## Zn₂Cd₃Sn₃O₈ (P4mm, tetragonal)
vdW-DF-cx results
density of states within about 0.4 eV of the Fermi level: 0.177 states/eV per atom

## Fe₂SSe (P6̄m2, hexagonal), pressurized to 4 GPa
LDA results
density of states within about 0.2 eV of the Fermi level: 0.895 states/eV per atom
mean Fermi velocity: 2.814 10⁵ m/s

## 2H-niobium disulphide, pressurized to 8 GPa
GFN1-xTB (tight binding) results
calculated band gap: 0.0 eV
lab value: NbS2 (2H, P63/mmc) at ambient pressure: band gap = 0 eV (a metal, no gap)

## beta-tin silicon, +4.5% [110] uniaxial strain
SCAN results
remark: without LO-TO splitting
highest zone-center phonon: 310 cm-1
lab value: unstrained Si (Fd-3m): highest zone-centre phonon = 520 cm⁻¹ (Raman scattering)